Experiment gives bulk HgSe (F-43m) a band gap of 0.0 eV (zero-gap material). With PBE+D3(BJ), we obtain for the (110) surface plane of tiemannite (HgSe) (11.1 Å film) a calculated min. direct gap of 0.349 eV.